Formula, Symmetry, Case, Method, Remark, Result
Cd3Zn2SeTe4, R3m, "(11-20) surface, 4.4 Å film", HSE06, -, mean distance to the nearest neighbour 2.606 Å; distance between the film's outermost nuclei 2.949 Å; shortest distance between two atoms 2.578 Å
HgZnS2, -, "(11-20) slab, about 8 Å thick, orientation given in the ordered crystal's axes, with selenium in place of the outermost sulfur", PBEsol+D3(BJ), -, theoretical smallest direct gap 1.412 eV
CaMg6Y2, P-31m, -, r2SCAN, -, density of states within about 0.4 eV of the Fermi level 0.808 states/eV per atom
AgSnInSe3 (1 1 0), Cmcm, 11.3 Å thick, r2SCAN, -, ionization potential 5.57 eV
TaNb3N4, Amm2, "Ta_Nb^{0} center (site 2 of 3), supercell size: 24 atoms, reference: pure elements", PBEsol, -, formation energy -0.02 eV
CdSiAsP, I212121, -, r2SCAN, -, volume 22.5 Å³ per atom
CuAl6, I4/mmm, -, PBEsol, -, volume 15.3 Å³ per atom
CsBe2I5, C2, "Br_I center (site 1 of 3), on 1 of 20 sublattice sites", r2SCAN+D3(BJ)-ATM, doubtful: it includes the strain energy of another functional's geometry, substitution energy -0.59 eV
Ga3AlAs4, P3m1, "(11-20) surface, 4.0 Å film", PBE0@PBE, -, ionization potential 6.36 eV
Zr3Si3N8, R3, "Ge_N center (next to 3 Zr), on 1 of 16 sublattice sites", PBEsol, -, net spin moment of the cell 0.969 μB; largest spin moment on one atom 0.096 μB
W2B, I4/mcm, "Y substituting for W, 1 in 16", PBEsol, -, substitution energy 1.83 eV
V4GaGeC2 (11-20), P-6m2, 4.4 Å thick, HSE06, doubtful: it includes the strain energy of another functional's geometry, surface energy 2.46 J/m²
Hf2PdAu3, P4mm, -, HISS, -, theoretical band gap 0.00 eV
Sr2Ni3, Immm, "(100) surface, 4.2 Å film", HISS, doubtful: it includes the strain energy of another functional's geometry, surface energy 0.82 J/m²
SrTi2Nb2O6, P4/mmm, "Ti_Nb^{0} center, supercell size: 44 atoms, reference: pure elements", SCAN, doubtful: it includes the strain energy of another functional's geometry, formation energy -1.22 eV
RhPdZnAl, P4mm, "(110) surface, 8.5 Å film", BEEF-vdW, -, work function 4.97 eV
HfTi2Zn3, P4/mmm, "Zn_Ti^{0} center, supercell size: 24 atoms, reference: pure elements", optB88-vdW, doubtful: it includes the strain energy of another functional's geometry, formation energy 0.53 eV
BaPb3 (0001), R-3m, 22.6 Å thick, MACE-MPA-0 (machine-learned potential), -, surface energy 0.30 J/m²
TiW5AlCu, Pmm2, -, EAM (force field), -, energy of mixing from TiW5Al2 and TiW5Cu2 in the P-4m2 structure -0.294 meV/atom
TaRu2Fe, Fm-3m, "Ru_Ta^{0} center, supercell size: 32 atoms, reference: pure elements", PBEsol, doubtful, formation energy 2.32 eV
Ba4InO, -, "(001) slab, slab thickness of about 9 Å, surface indexed in the ordered cell", PBEsol, -, theoretical band gap 0.00 eV
BaY2Ag3, -, "(110) slab, slab thickness of about 8 Å, surface indexed in the ordered cell", HSE06, -, work function 2.80 eV
Ga2CrAlO6, R3, -, PBEsol, -, mean electron effective mass 0.40 electron masses
NiGe4, P4/nbm, "(101) surface, 3.8 Å film", r2SCAN, doubtful, surface energy 0.62 J/m²